Calculated properties

We ran DFT (PBEsol) on Au4In7Sb (P-43m) and found that its heat of formation is -0.2 eV/atom.

When RbBrCl2 (phase not stated) is measured, the formation enthalpy is -116.2 kcal/mol (298 K). We ran DFT (r2SCAN) on RbBrCl2 (R-3m) and found that its heat of formation is -1.3 eV/atom.

We ran LAK on PbSi3Ge4 (Pm) (remark: doubtful: it includes the strain energy of another functional's geometry) and found that its heat of formation is 0.2 eV/atom.

When ZrV2N3 (P4/nmm) is calculated with rev-vdW-DF2 (remark: doubtful: it includes the strain energy of another functional's geometry), the heat of formation is -1.3 eV/atom.

We ran HSE06+D3(BJ) on In6TeS5 (Cm) and found that its heat of formation is -0.6 eV/atom.

We ran DFT (PBEsol) on Ca3PN3 (P4/mmm) and found that its heat of formation is -0.8 eV/atom.

When Cu2Ga2S3Te (P3m1) is calculated with HSE06+D3(BJ), the heat of formation is -0.3 eV/atom.

When RuCu3Al4 (P4/mmm) is calculated with hybrid DFT (HSE06), the heat of formation is -0.4 eV/atom.

When ZnSnBi2 (I-42d) is calculated with PET-OMat-S (machine-learned potential), the heat of formation is 0.1 eV/atom.

We ran AM05 on Cu2Sn2AsBiSb2 (C2) (remark: doubtful: it includes the strain energy of another functional's geometry) and found that its heat of formation is 0.1 eV/atom.

We ran PET-OMAD-S (machine-learned potential) on PdCuGa2 (P4/mmm) and found that its heat of formation is -0.3 eV/atom.

We ran DFT (LDA) on Ti2Ag3 (C2/m) (remark: doubtful: it includes the strain energy of another functional's geometry) and found that its heat of formation is 0.1 eV/atom.

We ran optB88-vdW on NbPd2 (Immm) and found that its heat of formation is -0.4 eV/atom.

When Hf2SnSb3 (P-4m2) is calculated with rev-vdW-DF2, the heat of formation is -0.4 eV/atom.

When V5Si (Cmmm) is calculated with hybrid DFT (HSE06), the heat of formation is -0.4 eV/atom.

When La2Zn3Al (Cm) is calculated with PET-OMAD-S (machine-learned potential), the heat of formation is -0.4 eV/atom.